{"formula": "TaV4H4", "sg": "I4/m", "xc": "r2SCAN+rVV10", "ΔE_f [eV atom⁻¹]": -0.23}
{"formula": "monoclinic C4Hf6Pt", "sg": "C2/m", "xc": "r2SCAN+rVV10", "shear elastic modulus [GPa]": 113, "Young's modulus E [GPa]": 283}
{"formula": "monoclinic ClCrLaO4", "sg": "C2/m", "xc": "r2SCAN+U", "ΔE_f [eV atom⁻¹]": -2.51}
{"formula": "trigonal Ga4In2O9", "sg": "P-3c1", "xc": "derived from AMSET without the carriers' screening of phonons (r2SCAN's bands fitted to HSE06's, with spin-orbit coupling), and from the phonons' Boltzmann equation (r2SCAN)", "dimensionless figure of merit at 900 K, optimised over electron concentration, with the phonon thermal conductivity scaled from 300 K": 0.086}
{"formula": "orthorhombic Co5FeMn6(103)", "sg": "Immm", "xc": "DFT-r2SCAN", "surface energy σ [J/m2]": 2.29}
{"formula": "rhombohedral CsLaS2", "sg": "R-3m", "xc": "DFT-r2SCAN", "ΔE_f [eV atom⁻¹]": -2.18}
{"formula": "rhombohedral CoNiO3", "sg": "R-3", "xc": "r2SCAN, from the Fermi surface", "average plasma frequency [eV]": 1.65}
{"formula": "orthorhombic RhZr", "sg": "Cmcm", "xc": "DFT-r2SCAN", "magnetic moment [Bohr magnetons per atom]": 0.00}